Calculated properties

| Formula | System | Theory | Remark | Result |
|---|---|---|---|---|
| the aqueous cleavage of the Si-C bond of Si(OH)3-C(SiH3)3 (a cluster model of SiC or SiCO) by water | 3 further explicit waters, in pure water, direct path with no adduct | LC-ωPBE-D3(BJ)/SMD//B3LYP-D4 | this method missed its lab check | ΔGRC relative to isolated reactants (T = 25 °C) 9.7 kJ/mol; Gibbs energy of the transition state relative to the separated reactants (Si-O forms, Si-C breaks and 4 H transfers, 25 °C) 135.2 kJ/mol; ΔG of the product complex vs. separated reactants (25 °C) -49.7 kJ/mol |
| aqueous cleavage of the Ga-N bond of Ga(OH)2(H2O)-NHGa(OH)2(H2O) (a cluster model of GaN) by H2O2 (keeping its O-O bond) | 3 further explicit waters, etchant at 1 mol/L, a path on which the metal first binds the new group | ωB97M-V/C-PCM//B3LYP-D4 | this method missed its lab check; includes the metal's uptake of water; the metal may hold too few waters; forms with a further bridge, which can be much lower, were left out | ΔGRC relative to isolated reactants (T = 25 °C) -2.2 kJ/mol; Gibbs free energy of the first transition state (Ga-O bond formation and H transfer) relative to the separated reactants at 25 °C 26.9 kJ/mol; Gibbs free energy of the intermediate (bond intact, new non-water ligand on the metal) relative to the separated reactants at 25 °C 2.5 kJ/mol; relative free energy of TS2 at 25 °C (Ga-N cleavage, separated reactants taken as zero) 55.5 kJ/mol; ΔG of the product complex vs. separated reactants (25 °C) -14.2 kJ/mol |
| aqueous cleavage of the Zn-O bond of Zn(OH)(H2O)2-OGa(OH)2(H2O) (a cluster model of an oxide of In, Ga, Zn or Sn, such as IGZO or ITO) by H2O2 (keeping its O-O bond) | 3 further explicit waters, etchant at 1 mol/L, a path on which the metal first binds the new group | ωB97M-V/C-PCM//B3LYP-D4 | this method missed its lab check; includes the metal's uptake of water; the metal may hold too few waters; forms with a further bridge, which can be much lower, were left out | ΔGRC relative to isolated reactants (T = 25 °C) -4.8 kJ/mol; relative Gibbs free energy of TS1 (Zn-O bond forming and 2 H transfers, 25 °C, separated reactants set to zero) 7.5 kJ/mol; Gibbs free energy of the intermediate (bond intact, new non-water ligand on the metal) relative to the separated reactants at 25 °C -10.0 kJ/mol; relative free energy of TS2 at 25 °C (Zn-O cleavage, separated reactants taken as zero) 14.9 kJ/mol; ΔG of the product complex vs. separated reactants (25 °C) 15.4 kJ/mol |
| the aqueous cleavage of the Si-N bond of Si(CH3)(OH)2-NHSiH3 (a cluster model of SiCN) by water | 3 further explicit waters, in pure water, associative path | ωB97M-V/SMD//B3LYP-D4 | this method missed its lab check | ΔGRC relative to isolated reactants (T = 25 °C) 18.3 kJ/mol; Gibbs free energy of the intermediate (adduct) relative to the separated reactants at 25 °C 99.3 kJ/mol; ΔG of the product complex vs. separated reactants (25 °C) -16.5 kJ/mol |
| the aqueous cleavage of the Si-O bond of SiF2-O in the ring SiF2O(SiH2O)4 (a cluster model of SiO2) by H3PO4 | 3 further explicit waters, etchant at 1 mol/L, associative path | ωB97M-V/C-PCM//B3LYP-D4 | this method missed its lab check | ΔGRC relative to isolated reactants (T = 25 °C) 27.4 kJ/mol; ΔG of TS1 for Si-O bond formation at 25 °C with respect to the separate reactants 29.2 kJ/mol; Gibbs free energy of the first intermediate (adduct) relative to the separated reactants at 25 °C 29.2 kJ/mol; ΔG(separated reactants → adduct Int2) at 25 °C 51.9 kJ/mol; ΔG‡ for Si-O bond cleavage via TS3 measured from the separated reactants at 25 °C 55.5 kJ/mol; ΔG of the product complex vs. separated reactants (25 °C) 54.5 kJ/mol |
| the aqueous cleavage of the Hf-O bond of Hf(OH)3-OHf(OH)3 (a cluster model of HfO2) by OH⁻ | 1 further explicit water, etchant at 1 mol/L, hydrolysis | r²SCAN-D4/SMD//B3LYP-D4 | this method missed its lab check; includes the metal's uptake of water; the metal may hold too few waters; with so few waters the separated reactants lie too high, so the etchant seems too reactive; forms with a further bridge, which can be much lower, were left out | ΔGRC relative to isolated reactants (T = 25 °C) -101.7 kJ/mol; ΔGTS relative to the free reactants for Hf–O bond scission at 25 °C -50.1 kJ/mol; ΔG of the product complex vs. separated reactants (25 °C) -52.9 kJ/mol |
| aqueous-phase scission of the gallium–phosphorus bond in GaCl2(H2O)-PH2 (a molecular model for GaP) by HBr | 3 further explicit waters, etchant at 1 mol/L, its parts already together, a path on which the metal first binds the new group | ωB97M-V/C-PCM//B3LYP-D4 | this method missed its lab check; includes the metal's uptake of water; the metal may hold too few waters | ΔGRC relative to isolated reactants (T = 25 °C) 10.4 kJ/mol; ΔG‡ of the first step (H transfer) measured from the separated reactants at 25 °C 38.9 kJ/mol; Gibbs energy of the first intermediate relative to the separated reactants (with the bond whole and no new group other than water on the metal, 25 °C) 4.5 kJ/mol; ΔG_TS2 relative to the free reactants (Ga-Br bond forming, T = 25 °C) 4.4 kJ/mol; Gibbs free energy of the second intermediate (bond intact, new non-water ligand on the metal) relative to the separated reactants at 25 °C -22.8 kJ/mol; ΔG of the product complex vs. separated reactants (25 °C) -35.1 kJ/mol |
| the aqueous cleavage of the Si-H bond of Si(SiH3)2(OH)-H (a cluster model of silicon) by water | 3 further explicit waters, in pure water, associative path | PBE0-D3(BJ)/SMD//B3LYP-D4 | this method missed its lab check | ΔGRC relative to isolated reactants (T = 25 °C) 7.9 kJ/mol; Gibbs free energy of the intermediate (adduct) relative to the separated reactants at 25 °C 89.5 kJ/mol; ΔG‡ of TS2 (Si–H scission with H transfer, 25 °C) measured from the separated reactants 89.2 kJ/mol; ΔG of the product complex vs. separated reactants (25 °C) -52.5 kJ/mol |